r²SCAN predicts that a Ga atom (with a share of the trapped electrons; neighbours O at 1.86, 1.86 and 2.10 Å; nearest metal Ga at 2.38 Å; 2.36 Å from the defect) at interstitial H (charge -1; as a hydroxyl; nearest metals Ga at 2.4 Å, Ga at 2.4 Å, Ga at 2.5 Å, Ga at 2.5 Å and Ga at 2.6 Å) in amorphous oxide of Ga and Zn in the atomic ratio 2:1 (remark: not checked against measurements; a learned potential made the glass; metals trap two of the electrons, and in HSE06 such forms are almost never as stable as charge +1; without the cell's charged background, about 0.2 eV higher per unit of positive charge; with the core hole its sign may differ) has an initial-state Ga 1s binding-energy shift (relative to its element's mean in the defect-free film) of 0.24 eV and an initial-state Ga 1s binding-energy shift (relative to the same atom without the defect) of 0.22 eV. HISS gives O vacancy in the vicinity of the a-InGaZn4O7/a-Al2O3 interface (3.0 Å from interface 1 in a-Al2O3, coordinated by 3 Al) (remark: one site in one model; a metastable level in HSE06; includes a wider rearrangement of the stack; not converged with the cell's size; the same calculation in HSE06 missed its lab check) a transition level above valence band of amorphous InGaZn4O7 (+1/0) of 3.16 eV.